DFT results

* cubic boron nitride, +2% biaxial strain in the (001) plane, other dimensions held: LDA orientationally averaged effective hole mass (harmonic average) 0.520 m_0